DFT-PBEsol predicts that rhombohedral Sc2BiSbO6 (R3, #146) has a ΔEf of -2.42 eV/atom.
LAK gives hexagonal Zr6FeBi2 (P-62m, #189) (remark: doubtful: it includes the strain energy of another functional's geometry) a ΔEf of -0.14 eV/atom.
SevenNet-l3i5 (machine-learned potential) gives CoAg5 (Cmmm) (remark: not the ground state) a ΔEf of 0.23 eV/atom.
DFT-PBEsol predicts that hexagonal FeZn2Al3Ga3 (P-62m, #189) has a ΔEf of -0.06 eV/atom.
DFT (LDA) gives CO2 (Pnma) (started as Pna21) (remark: doubtful: it includes the strain energy of another functional's geometry) a ΔEf of -1.41 eV/atom.
SCAN+rVV10 gives monoclinic Zn3Sn3Se5Te (C2/m, #12) (remark: doubtful: it includes the strain energy of another functional's geometry) a ΔEf of -0.29 eV/atom.
HSE06+D3(BJ) gives trigonal Zr3VS3Se5 (P3m1, #156) (remark: doubtful: it includes the strain energy of another functional's geometry) a ΔEf of -1.25 eV/atom.
TM predicts that hexagonal KHfCl3 (P6_3/mmc, #194) has a ΔEf of -1.62 eV/atom.
DFT-r2SCAN predicts that MnSb2O6 (P-31m) has a ΔEf of -1.73 eV/atom.
RPA@PBEsol gives TiW3C2N2 (P3m1) (remark: doubtful: it includes the strain energy of another functional's geometry) a ΔEf of -0.35 eV/atom.
OFR2 predicts that monoclinic NiTlSe (C2/m, #12) (remark: doubtful: it includes the strain energy of another functional's geometry) has a ΔEf of -0.24 eV/atom.
DFT-r2SCAN predicts that tetragonal CoNi3Pt4 (I4/mmm, #139) (remark: doubtful: it includes the strain energy of another functional's geometry) has a ΔEf of -0.14 eV/atom.
DFT-PBEsol predicts that trigonal CsGeO6Br (P312, #149) (remark: doubtful: two programs disagree under PBEsol) has a ΔEf of -0.78 eV/atom.
DFT-HSE06 gives rhombohedral CdCr2SnO6 (R3, #146) a ΔEf of -1.85 eV/atom.
MACE-MPA-0 (machine-learned potential) gives tetragonal AgZrP2 (P4/nmm, #129) a ΔEf of -0.62 eV/atom.
TM gives Pb3SnSe4 (I4/mmm) a ΔEf of -0.53 eV/atom.
DFT-PBEsol gives monoclinic Cd3Mg2Se3TeS (Cm, #8) a ΔEf of -0.79 eV/atom.
DFT-r2SCAN predicts that tetragonal MnGe4S5 (I4, #79) (remark: not the ground state) has a ΔEf of -0.36 eV/atom.
r²SCAN+SOC predicts that NbMoWPt2Si6 (P1) (P1 order with 100% unlike pairs) (remark: doubtful: it includes the strain energy of another functional's geometry) has a ΔEf of -0.27 eV/atom.
DFT-HSE06 gives orthorhombic Sc3ZnC (Cmcm, #63) a ΔEf of -0.47 eV/atom.
SevenNet-0 (machine-learned potential) gives orthorhombic Mo4Co2CuNi (Pmm2, #25) a ΔEf of 0.05 eV/atom.
DFT-HSE06 gives rhombohedral Ga3Al5As3Sb5 (R3m, #160) (remark: doubtful: it includes the strain energy of another functional's geometry) a ΔEf of -0.35 eV/atom.
r²SCAN+rVV10 predicts that trigonal NiAgCu2Al6 (P3m1, #156) has a ΔEf of -0.24 eV/atom.
SCAN gives orthorhombic In5GaP4Sb2 (Pmm2, #25) (remark: doubtful: it includes the strain energy of another functional's geometry) a ΔEf of -0.25 eV/atom.